Calculated properties

PBEsol on HSE06 geometries gives a substitutional cadmium impurity (Cd_Si) in silicon-I (charge 0, spin 1, about C3v symmetry, nucleus: Si with 4 Si at 2.31 to 2.36 Å, 2.31 Å from the atom with the most spin, mean of 3 alike) (remark: the ground state is unsure; the isotropic part lacks core polarization) an isotropic ²⁹Si hyperfine coupling a of 2.16 MHz and an axial ²⁹Si hyperfine coupling b (A∥ = a + 2b) of -0.71 MHz.